Computed values

reaction HI* → H* + I* on Ir(111) precovered with 1.9 (Cp) per nm², periodic surface cell of 1.61 square nanometres | r2SCAN+rVV10//rev-vdW-DF2 (remark: the same calculation in rev-vdW-DF2 missed its lab check on clean surfaces' barriers; the layer rearranges into a lower form than its reference; the layer has a lower arrangement that the search missed; counts from the reactant's rearranged layer; the top may be too high, as its layer is in a higher form than the reactant's; the saddle is mainly another motion than the bond's breaking) | activation barrier from the adsorbed reactant 0.13 eV
reaction Ru(CH2CHCHCH2)(PhEt)* → Ru(CH2CHCHCH)(PhEt)* + H* on Ru(0001) precovered with 7.5 O per nm², 1.59 nm² cell, PhEt: ethylbenzene | rev-vdW-DF2 (remark: this method missed its lab check on clean surfaces' barriers; an adsorbate's ring lies on the surface, and has nearly left its metal; an adsorbed state may be short-lived; the barrier may be far too high, as the path may not begin at the reactant's lowest pose) | activation barrier from the adsorbed reactant 0.83 eV
loss of one I atom from adsorbed MoI₄ to the Mo(110) surface, leaving MoI₃* and I*, at a boron precoverage of 23.2 atoms per nm², periodic surface cell of 1.12 square nanometres | r2SCAN+rVV10//rev-vdW-DF2 (remark: the same calculation in rev-vdW-DF2 missed its lab check on clean surfaces' barriers; the saddle is mainly another motion than the bond's breaking) | activation barrier from the adsorbed reactant 0.08 eV | energy of the transition state relative to the gas-phase reactant -3.90 eV
reaction Rh(EtCp)(chd)* → Rh(cyclo[CH2CHCHCHCHCH])(EtCp)* + H* on Rh(111) precovered with 7.6 CO per nm², 1.57 nm² cell, chd: 1,3-cyclohexadiene | RPBE//rev-vdW-DF2 (remark: the reactant is unbound in this method, so this means little; the top lies below the separated reactants or products) | activation barrier from the adsorbed reactant -0.09 eV